{"formula": "Be₃CdSe₄", "sg": "P-43m", "xc": "hybrid DFT (HSE06)", "computed band gap [eV]": 3.6}